Simulation summary

Ni5Ag [P4/mmm]
functional: PBEsol+SOC
magnetization M: 0.5 μ_B/atom

ReFe2Ni [P4/mmm], at 2.5 GPa
functional: DFT-PBEsol
remark: doubtful: it relaxed to a cell whose proportions differ from the given one's by over 8%
magnetization M: 0.3 μ_B/atom